a fit to the RPA's screening (on r2SCAN's bands) gives BeLi2P4O12 (P-421c) an inverse screening length of 1.40 Å⁻¹. r²SCAN gives MnCa2SbO6 (P-1) a mean atomic volume of 11.7 Å^3/atom. GGA-PBE predicts that VCrCa2O6 (P21/c) has a magnetic moment per atom of 0.00 Bohr magnetons per atom. HSE gives Cs2SnO2S (Cmcm) a calculated minimum direct band gap of 3.63 eV. HSE gives CuScMo2O8 (C2/m) a calculated energy band gap of 3.46 eV. r2SCAN+rVV10 gives TaSiTe (P4/nmm) a mean atomic volume of 21.0 Å^3/atom. HSE gives hexagonal sodium antimonide (P63/mmc) a calculated minimum direct band gap of 1.00 eV. Experimentally, Na3Sb (P63/mmc) has a band gap of 1.1 eV (α). r²SCAN gives Sc2MgCu2 (C2/m) (no spin) a mean atomic volume of 18.6 Å^3/atom.